Compound, System, Functional, Remark, Result
amorphous HfO2 on amorphous Al2O3, "interstitial H (charge +1; 1.9 Å into the amorphous HfO2 from the interface; nearest its centre are H at 0.0 Å, O at 1.0 Å and O at 1.9 Å) in a stack", PBEsol on HSE06 geometries, atoms' shifts narrowly missed their lab check; one small model of the interface; includes a wider rearrangement of the stack, "initial-state contribution to the defect-induced Hf 4f binding-energy shift of an atom 3.3 Å from the defect's center 0.24 eV; defect-induced chemical shift of the hafnium 4f binding energy (initial state, one atom, lower-valued of 2 environments at 3.4 Å from the defect centre) 0.12 eV; defect-induced initial-state Hf 4f binding-energy shift for one atom 3.4 Å from the defect center (higher-valued of 2 site types at that distance) 0.22 eV; initial-state contribution to the defect-induced O 1s binding-energy shift of an atom 3.4 Å from the defect's center 0.50 eV"
monoclinic HfO2(010) between TiN(001) electrodes with 7.5 more O per nm², "interstitial H (2.1 Å into the monoclinic HfO2(010) from the electrode's outer plane; nearest its centre are H at 0.0 Å, O at 1.0 Å and O at 1.7 Å) in a stack", PBEsol on r2SCAN geometries, atoms' shifts narrowly missed their lab check; one small model of the interface, "initial-state contribution to the defect-induced Hf 4f binding-energy shift of an atom 2.8 Å from the defect's center 0.06 eV; initial-state contribution to the defect-induced O 1s binding-energy shift of an atom 2.9 Å from the defect's center -0.01 eV; defect-induced chemical shift of the titanium 2p binding energy (initial state, one atom, lower-valued of 2 environments at 3.0 Å from the defect centre) 0.03 eV; defect-induced initial-state Ti 2p binding-energy shift for one atom 3.0 Å from the defect center (higher-valued of 2 site types at that distance) 0.11 eV; initial-state contribution to the defect-induced O 1s binding-energy shift of an atom 3.1 Å from the defect's center 0.01 eV; defect-induced initial-state Hf 4f binding-energy shift averaged over 2 atoms 3.1 Å from the defect center (lower-valued of 2 site types at that distance) 0.07 eV"
Mo(110)/m-HfO2(010)/Mo(110) stack with 5.6 extra O atoms per nm², "interstitial O (1.5 Å outside the electrode's outer plane; nearest its centre are O at 0.0 Å, Hf at 2.0 Å and Mo at 2.0 Å) in a stack", PBEsol on r2SCAN geometries, atoms' shifts narrowly missed their lab check; one small model of the interface, initial-state contribution to the defect-induced Hf 4f binding-energy shift of an atom 3.4 Å from the defect's center 0.01 eV; initial-state contribution to the defect-induced O 1s binding-energy shift of an atom 3.5 Å from the defect's center 0.01 eV; initial-state contribution to the defect-induced Mo 3d binding-energy shift of an atom 3.6 Å from the defect's center -0.01 eV; initial-state contribution to the defect-induced O 1s binding-energy shift of an atom 3.6 Å from the defect's center 0.05 eV
amorphous HfO2 on amorphous SiO2, "O vacancy with added 2 H (charge -2; 1.1 Å into the amorphous HfO2 from the interface; nearest its centre are H at 0.9 Å, H at 1.1 Å and Hf at 1.6 Å) in a stack", PBEsol on HSE06 geometries, atoms' shifts narrowly missed their lab check; one small model of the interface, "initial-state contribution to the defect-induced Hf 4f binding-energy shift of an atom 1.6 Å from the defect's center -0.91 eV; initial-state contribution to the defect-induced Si 2p binding-energy shift of an atom 2.2 Å from the defect's center -1.21 eV; initial-state contribution to the defect-induced Hf 4f binding-energy shift of an atom 2.4 Å from the defect's center -0.51 eV; initial-state contribution to the defect-induced O 1s binding-energy shift of an atom 2.6 Å from the defect's center -0.30 eV; defect-induced chemical shift of the oxygen 1s binding energy (initial state, one atom, lower-valued of 2 environments at 2.9 Å from the defect centre) -0.55 eV; defect-induced initial-state O 1s binding-energy shift for one atom 2.9 Å from the defect center (higher-valued of 2 site types at that distance) -0.40 eV"
HfO2/Si(001) interface, "O vacancy (charge +1; spin moment 1 μB; 3.2 Å into the amorphous HfO2 from the interface; nearest its centre are Hf at 2.1 Å, Hf at 2.2 Å and Hf at 2.4 Å) in a stack", PBEsol on HSE06 geometries, atoms' shifts narrowly missed their lab check; one small model of the interface, "initial-state contribution to the defect-induced Hf 4f binding-energy shift of an atom 2.1 Å from the defect's center 0.43 eV; initial-state contribution to the defect-induced Hf 4f binding-energy shift of an atom 2.2 Å from the defect's center 0.37 eV; initial-state contribution to the defect-induced Hf 4f binding-energy shift of an atom 2.4 Å from the defect's center 0.17 eV; initial-state contribution to the defect-induced O 1s binding-energy shift of an atom 2.5 Å from the defect's center 0.46 eV; initial-state contribution to the defect-induced O 1s binding-energy shift of an atom 2.6 Å from the defect's center 0.45 eV; defect-induced chemical shift of the oxygen 1s binding energy (initial state, one atom, lower-valued of 2 environments at 2.8 Å from the defect centre) 0.19 eV"